DFT results

[rev-vdW-DF2] a-SiO2 terminated by OH at an areal density of 4.1 nm⁻², band of the O-H stretch of OH bonded to Si (2 modes per cell) at the reacting site before the step O-H* + O-Ru(C5H5)* → (O)2Ru* + CpH (earlier: RuCp2 binds at O-H and loses Cp as CpH), cell area 1.5 nm² (remark: such values missed their lab check in r2SCAN+rVV10; one small patch, and a learned potential made the glass): mean harmonic wavenumber weighted by IR intensity = 3710 cm-1